Task: estimate the r²SCAN on HSE06 geometries result for Cd on Ga's site next to interstitial Ga in wurtzite GaN (space group P63mc) (charge +1, spin 1/2, about Cs symmetry, nucleus: Ga with 3 N at 1.93 to 2.02 Å, 1 Cd at 2.43 Å and 5 Ga at 2.46 to 2.60 Å, part of the defect and with the most spin) (remark: this charge is never the stable one; the isotropic part lacks core polarization; in a test radical the isotropic part was over 25% off the all-electron value).
Answer: isotropic hyperfine parameter a(⁶⁹Ga) 4005 MHz and anisotropic part (A∥ − a_iso)/2 of the ⁶⁹Ga hyperfine interaction 60.3 MHz